First-principles data

Crystal, Space group, Case, Theory, Remark, Result
Bi3AsSe3, P21/m, "(010) surface, 10.5 Å film", r²SCAN, -, mean distance to the nearest neighbour 2.733 Å; distance between the film's outermost nuclei 8.394 Å; shortest distance between two atoms 2.545 Å
hexagonal niobium disilicide(0001) surface, -, 8.8 Å thick layer, r²SCAN, -, mean distance to the nearest neighbour 2.568 Å; distance between the film's outermost nuclei 6.603 Å; shortest distance between two atoms 2.546 Å
Zn3Cd2MgS6(10-10) surface, P31m, 11.7 Å thick layer, HSE, -, mean distance to the nearest neighbour 2.356 Å; distance between the film's outermost nuclei 10.33 Å; shortest distance between two atoms 2.257 Å
V2Mo13, P-1, "(001) surface, 12.7 Å film", r²SCAN, -, mean distance to the nearest neighbour 2.600 Å; distance between the film's outermost nuclei 11.88 Å; shortest distance between two atoms 2.502 Å
Ti4CP2N(11-20) surface, P-3m1, 4.7 Å thick layer, r²SCAN, -, mean distance to the nearest neighbour 2.138 Å; distance between the film's outermost nuclei 3.773 Å; shortest distance between two atoms 1.973 Å
Ag5Pd2La4(100) surface, P2/m, 22.1 Å thick layer, r²SCAN, -, mean distance to the nearest neighbour 2.865 Å; distance between the film's outermost nuclei 21.82 Å; shortest distance between two atoms 2.694 Å
FeRuLaSi2(100) surface, I-4m2, 8.2 Å thick layer, GGA-PBEsol, -, mean distance to the nearest neighbour 2.449 Å; distance between the film's outermost nuclei 6.271 Å; shortest distance between two atoms 2.290 Å
AuSrP(100) surface, I41md, 6.4 Å thick layer, r²SCAN, -, mean distance to the nearest neighbour 2.625 Å; distance between the film's outermost nuclei 4.815 Å; shortest distance between two atoms 2.345 Å
manganese disulfide (MnS2), P63mc, "free-standing 2D crystal, 2 layers thick", rev-vdW-DF2, -, mean distance to the nearest neighbour 2.319 Å; height between the outermost atoms 8.400 Å; mean spacing of the layers 5.701 Å
Ni3FeP2(001) surface, C2/c, 10.3 Å thick layer, r²SCAN, doubtful, mean distance to the nearest neighbour 2.173 Å; distance between the film's outermost nuclei 9.225 Å; shortest distance between two atoms 2.134 Å
BaSrPt, P3m1, "(11-20) surface, 8.8 Å film", r²SCAN, -, mean distance to the nearest neighbour 2.942 Å; distance between the film's outermost nuclei 6.908 Å; shortest distance between two atoms 2.906 Å
HfCs2Cl4Br2(100) surface, C2/m, 12.7 Å thick layer, HSE, -, mean distance to the nearest neighbour 2.745 Å; distance between the film's outermost nuclei 10.90 Å; shortest distance between two atoms 2.443 Å